Relaxed structures from a DFT study of the reaction HI* → H* + I* on Al-terminated γ-TiAl(110) precovered with 7.3 I per nm²

They can include metastable forms and reference structures, such as a clean host or a free molecule. Learned potentials proposed many of the starting structures, and made any amorphous part.

A slab (Al48I10Ti36), relaxed in rev-vdW-DF2 with the first 48 atoms held:
94
Lattice="12.1905 0 0 -4.0635 11.2331 0 0 0 27.5" pbc="T T F"
Al 0 1.404 6
Al 4.064 1.404 6
Al 8.127 1.404 6
Al 0 4.212 6
Al 4.064 4.212 6
Al 8.127 4.212 6
Al 0 7.021 6
Al 4.064 7.021 6
Al 8.127 7.021 6
Al 0 9.829 6
Al 4.064 9.829 6
Al 8.127 9.829 6
Ti 2.032 0 7.404
Ti 6.095 0 7.404
Ti 10.159 0 7.404
Ti 2.032 2.808 7.404
Ti 6.095 2.808 7.404
Ti 10.159 2.808 7.404
Ti -2.032 5.617 7.404
Ti 2.032 5.617 7.404
Ti 6.095 5.617 7.404
Ti -2.032 8.425 7.404
Ti 2.032 8.425 7.404
Ti 6.095 8.425 7.404
Al 0 1.404 8.808
Al 4.064 1.404 8.808
Al 8.127 1.404 8.808
Al 0 4.212 8.808
Al 4.064 4.212 8.808
Al 8.127 4.212 8.808
Al 0 7.021 8.808
Al 4.064 7.021 8.808
Al 8.127 7.021 8.808
Al 0 9.829 8.808
Al 4.064 9.829 8.808
Al 8.127 9.829 8.808
Ti 2.032 0 10.212
Ti 6.095 0 10.212
Ti 10.159 0 10.212
Ti 2.032 2.808 10.212
Ti 6.095 2.808 10.212
Ti 10.159 2.808 10.212
Ti -2.032 5.617 10.212
Ti 2.032 5.617 10.212
Ti 6.095 5.617 10.212
Ti -2.032 8.425 10.212
Ti 2.032 8.425 10.212
Ti 6.095 8.425 10.212
Al 8.136 1.344 11.61
Al 0.001 1.431 11.638
Al 4.055 1.417 11.605
Al 4.097 4.227 11.625
Al 8.131 4.197 11.571
Al 8.117 7.058 11.586
Al 8.115 9.848 11.618
Al -0.009 4.231 11.658
Al -0.015 7.01 11.657
Al 4.069 7.039 11.709
Al -0.004 9.844 11.662
Al 4.048 9.766 11.708
Ti 6.237 2.786 13.007
Ti 10.108 2.817 12.961
Ti 2.073 5.619 12.967
Ti 6.223 5.629 13.001
Ti 10.092 5.631 12.978
Ti -2.077 8.474 12.957
Ti 2.06 11.189 13.013
Ti 6.101 11.159 13.043
Ti 2.015 0.112 13.097
Ti 2.024 2.887 13.065
Ti 1.895 8.358 13.135
Ti 6.198 8.413 13.11
Al 4.255 1.46 14.229
Al 4.258 4.224 14.348
Al 8.219 1.405 14.446
Al -0.341 1.459 14.352
Al 8.161 4.209 14.361
Al 8.255 7.042 14.4
Al 8.216 9.835 14.463
Al -0.535 9.781 14.665
Al -0.857 7.016 14.86
Al -1.053 4.213 14.978
I 1.845 6.467 15.477
I 2.047 9.999 15.488
Al 5.852 6.158 15.561
Al 5.752 10.511 15.608
I 1.955 1.803 15.754
I 4.838 8.229 17
I 8.088 5.855 17.098
I 8.424 1.111 17.227
I 4.454 4.267 17.161
I -0.972 8.394 17.237
I 7.923 10.353 17.259
I -0.581 4.019 17.511
